Computed values

[r2SCAN+rVV10] bilayer of MoSiGeN4 (N-Si-N-Mo-N-Ge-N from the bottom) sliding from AbBcBbA BaAcAaB to AbBcBbA CbBaBbC stacking, stacking listed bottom to top, anions in uppercase (remark: not checked against measurements): sliding barrier (out of AbBcBbA CbBaBbC stacking) = 1.15 meV per unit cell, peak interlayer shear stress (out of AbBcBbA BaAcAaB stacking) = 1234 MPa